First-principles data

When Ir2SiO6 in P4_2/mnm, no. 136 is calculated with r2SCAN, the ρ is 9.69 g/cm3, the formation energy ΔE_cp relative to the most competing phases is 152 meV atom⁻¹, the energy of cohesion is 5.48 eV atom⁻¹ and the D(E_F) is 0.33 per eV per atom.
We ran r2SCAN on the calcium aluminum fluoride Ca2AlF7 in Pnma, no. 62 and found that its modulus of elasticity in shear is 21 GPa and its Young modulus is 58 GPa.
When RbLuSb2O7 in Imma, no. 74 is calculated with HSE06, the calculated band gap is 3.4 eV.
When La3Co4Ni11 intermetallic in Cmmm, no. 65 is calculated with r2SCAN, the calculated band gap is 0.0 eV.
We ran r2SCAN on Ba2LaAg2 intermetallic in Cmmm, no. 65 and found that its magnetic moment is 0.0 μB per atom.
We ran r2SCAN on the strontium nickel oxide Sr12Ni4O19 in Pmmm, no. 47 and found that its centre of gravity of the occupied O p-orbital PDOS is -1.81 eV.
We ran r2SCAN on the lithium iron cobalt arsenide Li7Fe4Co4As8 in Pmm2, no. 25 and found that its atomic volume is 16 Å³/atom.
When Ge5C2F2 in P-1, no. 2 is calculated with r2SCAN+rVV10, the heat of formation is -0.7 eV atom⁻¹.